## Hf2Co3Al [P-3m1], double counting: fixed, kelvin: 600
r2SCAN+DMFT at 600 K with a fixed double counting, paramagnetic results
energy gap from paramagnetic DMFT: 0.0 eV

## In6Rb2Cs [Imma, orthorhombic]
r2SCAN meta-GGA results
compression modulus: 20 GPa

## magnesium cyanamide [Pnma, orthorhombic]
diffusion Monte Carlo on cohesion (with LDA's fixed nodes) results
DMC atomization energy per atom: 5.41 eV/atom

## SnInNb [P4/nmm, tetragonal]
r2SCAN meta-GGA results
mass per unit volume: 8.22 g/cm^3
energy relative to competing phases: 116 meV/atom
cohesive energy per atom: 4.05 eV/atom
N(E_F): 0.44 per eV per atom

## ScKTe2 [R-3m, rhombohedral], (10-17) face
r2SCAN+rVV10 results
surface energy: 0.44 J m⁻²

## Be11CN6 [R3, rhombohedral]
diffusion Monte Carlo on cohesion (with LDA's fixed nodes, against r2SCAN) results
DMC correction to the cohesive energy: -0.26 eV/atom

## CuInSn2SiN4 [P21/c]
r2SCAN+rVV10 results
mass per unit volume: 6.12 g/cm^3
energy relative to competing phases: 133 meV/atom
cohesive energy per atom: 4.45 eV/atom

## Sc4MnCo6Si [P-3m1]
r2SCAN+rVV10 results
remark: the magnetic order is undecided
largest atom-resolved magnetic moment: 3.19 μB
spontaneous magnetization: 0.00 T
magnitude of the spin polarisation P at the Fermi energy: 0.00 %
lowest energy among non-FM spin configurations, referenced to FM: -2 meV per magnetic atom

## Sc2BiSe5 [R-3m, rhombohedral]
r2SCAN+rVV10 results
ΔH_f: -1.24 eV/atom

## Fe3Al4Si [C2/c]
r2SCAN meta-GGA results
atomic volume: 13.0 Å³/atom

## Ti4Si [P-1]
r2SCAN meta-GGA results
ΔH_f: -0.40 eV/atom

## Sn2Cr2S5 [P1, triclinic]
r2SCAN+rVV10 results
calculated direct band gap: 0.83 eV

## NiSi3 [P63/mcm, hexagonal]
r2SCAN meta-GGA results
ΔH_f: 0.28 eV/atom

## TcMn6Os [P-6m2]
DFT (PBEsol) results
mass per unit volume: 11.37 g/cm^3
N(E_F): 1.20 per eV per atom

## La3As4 [P-1]
r2SCAN+rVV10 results
atomic volume: 28.5 Å³/atom

## beryllium arsenide [I-42d, tetragonal]
r2SCAN+rVV10 results
ΔH_f: -0.17 eV/atom